Calculated properties

Q: What does PBEsol give for the neutral Mg vacancy (V<sub>Mg</sub>) in intermetallic Mg<sub>2</sub>YPd<sub>4</sub>Sn [R-3m] (32-atom supercell, referenced to the pure elements)?
A: The ΔE<sub>f</sub> is 1.86 eV.

Task: estimate the LDA result for a neutral vanadium antisite on the Mg site (site 2 of 3) in CaMg<sub>6</sub>VO<sub>8</sub> (calcium magnesium vanadium oxide) [P4/mmm] (32-atom supercell, referenced to the pure elements) (remark: doubtful: it includes the strain energy of another functional's geometry).
Answer: ΔE<sub>f</sub> 2.46 eV

Task: estimate the SOGGA result for the neutral Mg vacancy (V<sub>Mg</sub>) in Mg<sub>2</sub>InN (magnesium indium nitride) [R-3m] (28-atom supercell, referenced to the pure elements) (remark: doubtful: it includes the strain energy of another functional's geometry).
Answer: ΔE<sub>f</sub> 3.17 eV

Q: What does PBEsol give for a neutral Te antisite on the As site (Te<sub>As</sub>) in La<sub>2</sub>AsTe [P4/mmm] (32-atom supercell, referenced to the pure elements) (remark: doubtful)?
A: The ΔE<sub>f</sub> is -0.30 eV.

Q: What does r2SCAN give for a neutral Sb antisite on the Br site (Sb<sub>Br</sub>) in CsSrSbBr<sub>6</sub> [P312] (27-atom supercell, referenced to the pure elements)?
A: The ΔE<sub>f</sub> is 3.52 eV.

Q: What does r2SCAN give for the neutral Al vacancy (V<sub>Al</sub>) in MnAlSi (manganese aluminum silicide) [Pnma] (24-atom supercell, referenced to the pure elements) (remark: doubtful)?
A: The ΔE<sub>f</sub> is 2.41 eV.

Task: estimate the LDA result for the neutral Si vacancy (V<sub>Si</sub>) in plutonium disilicide (PuSi<sub>2</sub>) [P6/mmm] (36-atom cell, Pu-rich growth conditions) (remark: not the ground state).
Answer: ΔE<sub>f</sub> 0.16 eV

Q: What does r2SCAN give for a neutral Ge-on-Pd antisite (site 2 of 5) in Pd12Ag3Ge [P4/mmm] (32-atom cell, from the pure elements)?
A: The ΔE<sub>f</sub> is -0.58 eV.

Task: estimate the PBEsol result for a neutral Zn antisite on the Te site (Zn<sub>Te</sub>) (site 6 of 7) in CdZn<sub>7</sub>SeTe<sub>7</sub> [Pm] (32-atom supercell, referenced to the pure elements).
Answer: ΔE<sub>f</sub> 2.85 eV

Task: estimate the PET-OMAD-S (machine-learned potential) result for a neutral H interstitial defect (H<sub>i</sub>) in In<sub>5</sub>P<sub>2</sub>AsSb<sub>2</sub> [Cm] (30-atom supercell, referenced to the pure elements).
Answer: ΔE<sub>f</sub> 0.61 eV

Task: estimate the HSE06 result for a neutral C interstitial (C<sub>i</sub>) in ordered Hf<sub>0.2</sub>Zr<sub>0.8</sub>C [I4/mmm] (50-atom supercell, referenced to the pure elements) (remark: doubtful: it includes the strain energy of another functional's geometry).
Answer: ΔE<sub>f</sub> 3.91 eV

Task: estimate the TPSS result for a neutral Au vacancy in Mg4RhAu2Ag [R-3m] (32-atom cell, from the pure elements) (remark: doubtful: it includes the strain energy of another functional's geometry).
Answer: ΔE<sub>f</sub> 1.70 eV